First-principles data

r2SCAN+rVV10 predicts that Y4BiSb2Se (space group P2/m) has a density of states at the Fermi level of 0.24 per eV per atom.
r²SCAN gives Ni5Pt2Cu2 (space group C2/m) a density of states at the Fermi level of 0.95 per eV per atom.
r²SCAN predicts that Y8Ge5Bi (space group I-4) has a density of states at the Fermi level of 0.50 per eV per atom.
r²SCAN predicts that Sr2PtAg (space group P21/m) has a density of states at the Fermi level of 0.37 per eV per atom.
r²SCAN gives MoRh6Ga (space group P4/mmm) a density of states at the Fermi level of 0.68 per eV per atom.
r²SCAN predicts that Mg3IrIn3 (space group P63/mmc) has a density of states at the Fermi level of 0.41 per eV per atom.
r²SCAN gives CoRuRh6 (space group P4/mmm) a density of states at the Fermi level of 0.95 per eV per atom.
r²SCAN predicts that YPd2In2 (space group P4/nmm) has a density of states at the Fermi level of 0.52 per eV per atom.
r²SCAN predicts that BaPd2SnP (space group P4/nmm) has a density of states at the Fermi level of 0.51 per eV per atom.
r2SCAN+rVV10 predicts that Ga4BiAs3 (space group Amm2) has a density of states at the Fermi level of 0.010 per eV per atom.
r²SCAN predicts that BaAu2In (space group R-3m) has a density of states at the Fermi level of 0.49 per eV per atom.
r²SCAN predicts that SmPdP (space group P63/mmc) has a density of states at the Fermi level of 0.31 per eV per atom.
r²SCAN gives TiRh6In5 (space group Cmmm) a density of states at the Fermi level of 0.33 per eV per atom.
r²SCAN predicts that Ti5Sn2C3 (space group R-3m) has a density of states at the Fermi level of 0.33 per eV per atom.
r2SCAN+rVV10 gives TaTeSe (space group P21/m) a density of states at the Fermi level of 0.52 per eV per atom.
r²SCAN predicts that Au2Ga13 (space group P-1) has a density of states at the Fermi level of 0.35 per eV per atom.